DFT results

Q: What does r²SCAN give for a Zn atom (bonded to 4 O; 2.52 Å from the defect) at interstitial H (charge -1; as a hydroxyl; nearest metals Ga at 2.4 Å, Zn at 2.4 Å, Zn at 2.5 Å, Zn at 2.6 Å and Zn at 2.7 Å) in amorphous Ga-Zn-O with Ga:Zn = 1:2 (remark: such values missed their lab check; a learned potential made the glass; metals trap two of the electrons, and in HSE06 such forms are almost never as stable as charge +1)?
A: The C_Q(⁶⁷Zn) is 18.5 MHz and the quadrupolar asymmetry is 0.52.

Task: estimate the LAK on r²SCAN geometries result for a Zn atom (bonded to 4 O; 3.40 Å from the defect) at an O vacancy (charge +2; the missing O was bonded to 4 Zn; nearest metals Zn at 2.1 Å, Zn at 2.4 Å, Zn at 2.5 Å, Zn at 2.5 Å and Zn at 3.0 Å) in amorphous Ga-Zn oxide (Ga:Zn = 1:5) (remark: such values missed their lab check; a learned potential made the glass).
Answer: C_Q(⁶⁷Zn) -17.1 MHz

Task: estimate the r²SCAN result for a Zn atom (bonded to 4 O; 3.24 Å from the defect) at an O vacancy holding one H (charge +1; as H on metal; the missing O was bonded to 4 Zn; nearest metals Zn at 2.0 Å, Zn at 2.0 Å, Zn at 2.9 Å, Zn at 2.9 Å and Zn at 3.3 Å) in In-Ga-Zn oxide (amorphous, 1:3:6 metal atomic ratio) (remark: such values missed their lab check; a learned potential made the glass).
Answer: C_Q(⁶⁷Zn) 21.7 MHz and quadrupolar asymmetry 0.32

Task: estimate the HSE06 on r²SCAN geometries result for a Zn atom (bonded to 5 O; to 4 O without the defect; 2.83 Å from the defect) at an O vacancy (charge +2; the missing O was bonded to 1 Ga and 2 Zn; nearest metals Zn at 1.9 Å, Ga at 2.4 Å, Zn at 2.4 Å, Ga at 2.7 Å and Zn at 2.8 Å) in amorphous Ga-Zn-O with Ga:Zn = 1:1 (remark: such values missed their lab check; a learned potential made the glass; the sign means little, as η is near 1).
Answer: C_Q(⁶⁷Zn) -12.6 MHz

Q: What does LAK on r²SCAN geometries give for a Zn atom (neighbours O at 1.96, 2.12 and 2.15 Å; H at 1.78 Å; nearest metal Zn at 2.51 Å; 1.56 Å from the defect) at an O vacancy holding one H (charge -1; as H on metal; the missing O was bonded to 1 Ga and 3 Zn; nearest metals Zn at 1.6 Å, Zn at 1.8 Å, Ga at 1.9 Å, Zn at 2.0 Å and In at 3.4 Å) in amorphous InGaZnO4 (remark: such values missed their lab check; a learned potential made the glass; metals trap two of the electrons, and in HSE06 such forms are almost never as stable as charge +1)?
A: The C_Q(⁶⁷Zn) is 7.7 MHz and the quadrupolar asymmetry is 0.55.

Task: estimate the r²SCAN result for a Zn atom (bonded to 4 O; 3.43 Å from the defect) at interstitial H (charge +1; as a hydroxyl; nearest metals Zn at 2.3 Å, In at 2.4 Å, Ga at 2.6 Å, In at 2.6 Å and Ga at 2.8 Å) in In-Ga-Zn oxide (amorphous, 1:2:1 metal atomic ratio) (remark: such values missed their lab check; a learned potential made the glass).
Answer: C_Q(⁶⁷Zn) 24.1 MHz and quadrupolar asymmetry 0.62

Q: What does HSE06 on r²SCAN geometries give for a Zn atom (bonded to 5 O; to 4 O without the defect; 3.82 Å from the defect) at interstitial H (charge +1; as a hydroxyl; nearest metals In at 2.6 Å, In at 2.6 Å, In at 2.7 Å, Zn at 2.8 Å and Zn at 2.9 Å) in amorphous In-Zn-O with In:Zn = 2:1 (remark: such values missed their lab check; a learned potential made the glass)?
A: The C_Q(⁶⁷Zn) is -20.5 MHz.

Q: What does r²SCAN give for a Zn atom (bonded to 4 O; 3.64 Å from the defect) at an O vacancy with one H 3.7 Å away (charge -1; as H on metal; the missing O was bonded to 4 Zn; the metals nearest to the vacant site are Zn at 1.3 Å, Zn at 1.7 Å, Zn at 1.7 Å, Zn at 2.8 Å and In at 3.3 Å) in amorphous In-Zn-O with In:Zn = 1:3 (remark: such values missed their lab check; a learned potential made the glass; it may ionize in a larger cell; metals trap two of the electrons, and in HSE06 such forms are almost never as stable as charge +1; includes a lasting rearrangement of the glass)?
A: The C_Q(⁶⁷Zn) is 28.0 MHz and the quadrupolar asymmetry is 0.73.

Q: What does LAK on r²SCAN geometries give for a Zn atom (bonded to 4 O; 3.33 Å from the defect) at an O vacancy (charge +2; the missing O was bonded to 2 In and 2 Zn; nearest metals In at 2.4 Å, In at 2.4 Å, Zn at 2.5 Å, Zn at 2.5 Å and Zn at 2.8 Å) in amorphous In-Zn-O with In:Zn = 1:2 (remark: such values missed their lab check; a learned potential made the glass; includes a lasting rearrangement of the glass)?
A: The C_Q(⁶⁷Zn) is 16.1 MHz.

Task: estimate the r²SCAN with semicore states result for a Zn atom (bonded to 5 O at 1.91 to 2.22 Å) in In-Ga-Zn oxide (amorphous, 3:2:1 metal atomic ratio) (defect-free quenched configuration #5) (remark: such values missed their lab check; a learned potential made the glass).
Answer: C_Q(⁶⁷Zn) -14.3 MHz

Q: What does LAK on r²SCAN geometries give for a Zn atom (bonded to 4 O; 3.71 Å from the defect) at two interstitial H from a split H2 (charge 0; as one H on metal and a hydroxyl; the metals nearest to either H are Zn at 1.7 Å, Zn at 1.8 Å, In at 2.7 Å, Zn at 2.7 Å and Zn at 2.7 Å) in In-Ga-Zn oxide (amorphous, 5:1:6 metal atomic ratio) (remark: such values missed their lab check; a learned potential made the glass)?
A: The C_Q(⁶⁷Zn) is 43.0 MHz.

Q: What does LAK on r²SCAN geometries give for a Zn atom (bonded to 6 O; 3.85 Å from the defect) at an O vacancy (charge +2; the missing O was bonded to 3 Ga and 1 Zn; nearest metals Ga at 2.4 Å, Ga at 2.4 Å, Ga at 2.5 Å, Zn at 2.7 Å and Zn at 3.0 Å) in amorphous Ga-Zn oxide (Ga:Zn = 2:1) (remark: such values missed their lab check; a learned potential made the glass; includes a lasting rearrangement of the glass; the sign means little, as η is near 1)?
A: The C_Q(⁶⁷Zn) is 15.2 MHz.